## tantalum hemicarbide (P-3m1), Al replacing Ta
r2SCAN results
atomic magnetic moment of aluminum: 0.0 Bohr magnetons
Ω$_{rel}$: -2.4 Å³
minimum Al-C distance: 2.26 angstrom